DFT results

Q: What does PBEsol give for a vanadium-on-Ta substitution in TaRe3S4Te4 (R3m) (substituted fraction x = 1/4)?
A: The substitution energy is -0.1 eV.

Q: What does r2SCAN give for an Y-on-Pd substitution (Y_Pd) in L12 PdCu3 (substituted fraction x = 1/8)?
A: The substitution energy is 0.8 eV.

Task: estimate the MS-PBEl result for a Li-on-Pt substitution (Li_Pt) in Cu3Au-type TiPt3 (substituted fraction x = 1/24).
Answer: substitution energy 0.6 eV

Q: What does r2SCAN give for a Sr-on-K substitution (Sr_K) in ordered K0.5Na0.5TaO3 (Fm-3m) (substituted fraction x = 1/4) (remark: doubtful)?
A: The substitution energy is -2.0 eV.